Relaxed structures from a DFT study of a free-standing (101) film of 8 cation layers cut from polar orthorhombic (Pca21) HfO2; polar axis c, at -1.5% biaxial strain, bare

They can include metastable forms, forms that only their symmetry keeps from distorting, and reference structures, such as a clean host or a free molecule. Many lattices were held, and may come from another functional. Learned potentials proposed many of the starting structures, and made any amorphous part.

A film (16 Hf and 32 O atoms), relaxed in r2SCAN+rVV10:
48
Lattice="4.9395 0 0 0 7.1493 0 0 0 28.6" pbc="T T F"
O 1.596 1.993 6.987
O 2.464 5.5 7.536
Hf 1.218 3.822 7.772
Hf 1.484 0.193 7.892
O 0.153 5.848 8.216
O 4.273 3.391 8.258
O 2.81 0.245 9.386
O 0.502 1.085 9.401
Hf 3.583 5.354 9.449
O 2.065 3.606 9.516
Hf 3.854 2.171 9.898
O 4.43 3.979 10.688
Hf 1.298 0.225 11.236
O 2.185 5.476 11.222
O 4.478 6.445 11.186
O 2.52 1.957 11.408
Hf 1.288 3.647 11.625
O 0.08 1.889 11.85
Hf 3.586 5.589 13.01
O 2.213 0.136 13.086
O 2.661 3.627 13.232
O 0.364 4.543 13.207
Hf 3.594 1.721 13.421
O 4.64 0.016 13.889
O 4.666 2.563 14.943
O 2.681 5.512 14.885
Hf 1.361 3.758 15.007
O 2.313 1.728 15.096
Hf 1.303 7.049 15.214
O 0.341 5.328 15.881
O 2.433 3.643 16.692
O 0.295 0.705 16.824
Hf 3.617 1.908 16.886
O 2.652 7.033 16.954
Hf 3.663 5.198 17.132
O 4.723 3.462 17.722
Hf 1.306 7.131 18.623
O 2.572 1.789 18.669
O 2.226 5.127 18.794
O 4.536 6.038 18.824
Hf 1.211 3.387 19.292
O 0.19 1.543 19.528
O 2.166 7.08 20.408
Hf 3.51 1.411 20.644
Hf 3.579 5.387 20.583
O 0.2 4.197 20.72
O 2.694 3.289 20.843
O 4.258 6.949 21.613

A film (16 Hf and 32 O atoms), relaxed in r2SCAN+rVV10:
48
Lattice="4.9395 0 0 0 7.1493 0 0 0 28.5" pbc="T T F"
O 1.599 1.951 7.001
O 2.466 5.458 7.55
Hf 1.22 3.78 7.785
Hf 1.486 0.151 7.906
O 0.154 5.806 8.225
O 4.276 3.348 8.273
O 2.809 0.201 9.403
O 0.503 1.041 9.415
O 2.068 3.565 9.53
Hf 3.587 5.311 9.461
Hf 3.856 2.128 9.913
O 4.434 3.936 10.702
O 2.19 5.434 11.242
O 4.484 6.396 11.19
Hf 1.299 0.184 11.252
O 2.523 1.917 11.424
Hf 1.292 3.602 11.639
O 0.08 1.846 11.859
Hf 3.595 5.547 13.016
O 2.228 0.097 13.098
O 0.368 4.494 13.219
O 2.665 3.584 13.259
Hf 3.604 1.679 13.445
O 4.667 7.117 13.862
O 4.701 2.49 14.949
O 2.705 5.496 14.913
Hf 1.361 3.71 15.021
O 2.349 1.67 15.142
Hf 1.309 7.016 15.199
O 0.339 5.287 15.855
O 2.467 3.626 16.673
O 0.248 0.587 16.782
Hf 3.644 1.887 16.968
O 2.639 7.001 17.039
Hf 3.662 5.172 17.094
O 4.761 3.46 17.618
Hf 1.263 7.14 18.611
O 2.437 1.883 18.672
O 2.194 5.066 18.888
O 4.593 5.885 18.862
O 4.917 1.48 19.244
Hf 1.04 3.366 19.348
O 2.141 7.145 20.397
Hf 3.522 5.541 20.542
Hf 3.451 1.603 20.626
O 4.468 3.726 20.626
O 2.078 3.011 21.031
O 4.297 7.062 21.499

A film (16 Hf and 32 O atoms), relaxed in r2SCAN+rVV10:
48
Lattice="4.9395 0 0 0 7.1493 0 0 0 29.4" pbc="T T F"
O 1.915 5.936 6.991
O 4.626 3.011 7.827
Hf 1.29 4.182 7.833
O 2.128 2.055 7.957
Hf 1.23 0.237 8.181
O 0.047 5.658 8.56
Hf 3.578 2.387 9.424
O 2.487 4.293 9.377
O 4.888 0.804 9.782
O 2.402 7.128 9.757
Hf 3.824 5.668 10.175
O 4.709 3.787 10.549
O 2.309 2.28 11.116
Hf 1.373 0.459 11.596
O 2.42 5.388 11.85
O 4.875 6.146 11.851
Hf 1.165 3.725 12.007
O 0.222 1.865 12.514
O 2.617 0.441 13.172
Hf 3.588 5.665 13.564
O 2.52 3.46 13.743
O 0.082 4.191 13.751
Hf 3.824 1.878 14.027
O 4.733 7.128 14.489
O 2.357 5.642 15.153
Hf 1.371 3.757 15.502
O 2.422 1.593 15.714
O 4.837 2.364 15.752
Hf 1.17 7.114 15.951
O 0.232 5.23 16.471
O 2.566 3.687 17.137
Hf 3.589 1.859 17.525
O 2.605 6.868 17.625
O 0.194 0.543 17.651
Hf 3.762 5.126 17.922
O 4.729 3.351 18.491
O 2.565 1.709 19.328
Hf 1.342 7.022 19.341
O 2.253 4.973 19.521
O 4.581 5.919 19.64
Hf 1.2 3.273 20.077
O 0.233 1.42 20.325
O 2.208 6.959 21.113
Hf 3.534 1.283 21.392
Hf 3.589 5.261 21.363
O 0.22 4.091 21.527
O 2.711 3.151 21.593
O 4.236 6.832 22.409
